Task: estimate the r2SCAN+rVV10 result for tetragonal TcIn [I4/mmm, tetragonal].
Answer: volume 18.6 Å³/atom

Task: estimate the r2SCAN+rVV10 result for a (310)-oriented xenotime-type HoAsO₄ surface.
Answer: surface energy 1.11 J m-2

Q: What does r²SCAN give for BaAl4 [I4/mmm]?
A: The spin polarization P of the electric current (P < 0 for minority spin) is 0.00 %, the ωp,min over all directions is 2.25 eV, the ħω_p (largest principal component) is 4.43 eV, the ρλ is 26.6 10⁻¹⁶ Ω m², the ρλ along the best axis is 20.7 10⁻¹⁶ Ω m² and the (ρλ)_max (worst axis) is 62.6 10⁻¹⁶ Ω m².

Q: What does Boltzmann equation in the hybrid HSE06 give for CuPt-ordered GaAlAs₂?
A: The relative coherence contribution to the lattice thermal conductivity at 300 K (BTE, HSE06) is 0.18 %, the highest-to-lowest directional ratio of lattice thermal conductivity κl at 300 K obtained by solving the BTE with HSE06 is 1.18, the min. principal κL (300 K, BTE, HSE06) is 39.27 W/m·K, the mean ratio of phonon linewidth to phonon frequency at 300 K from the Boltzmann equation with HSE06 force constants is 0.32 %, the average lattice thermal conductivity at 300 K from the Boltzmann transport equation (HSE06) is 44.09 W/m·K and the κl,avg (HSE06, T = 300 K, grain size 20 nm) is 6.7 W/m·K.
When Al0.5Ga0.5As (alloy, F-43m) is measured, the thermal conductivity is 11 W/(m K) (alloy).

Q: What does HSE06+D3 give for tetragonal Ag₂CdSnTe₄ [I4̄2m, tetragonal] (temperature: 300)?
A: The BTE-calculated κ_latt in the direction of easiest heat flow at 300 K (DFT-HSE06) is 1.06 W/m·K, the direction-averaged LTC in the isotopically pure limit at 300 K (phonon BTE at the HSE06 level) is 0.98 W/m·K, the τ_4ph⁻¹/τ_tot⁻¹ for heat-carrying phonons at T = 300 K (HSE06, Boltzmann equation) is 36.5 %, the phonon mean-free-path at a normalised accumulated thermal conductivity of 0.5 at 300 K (Peierls–Boltzmann equation, HSE06) is 8.2 nm, the a-axis lattice thermal conductivity at 300 K (BTE, HSE06) is 1.06 W/m·K and the lattice contribution to the thermal conductivity along b at 300 K (Boltzmann transport, HSE06 hybrid functional) is 1.06 W/m·K.

Q: What does r²SCAN give for orthorhombic Tc₂RuAl₂B₂ [Cmmm, orthorhombic]?
A: The compression modulus is 253 GPa.

Q: What does r²SCAN give for YSc2 [R-3m]?
A: The volume is 27.6 Å³/atom.

Q: What does strained cells' levels (r2SCAN, without spin-orbit coupling) give for Sn2P2Se6 [Pc]?
A: The hole deformation potential is 2.1 eV.